First-principles data

compound  symmetry  theory  calculated energy band gap [eV]
Pt2SSeTe2  R3m  HISS  0.0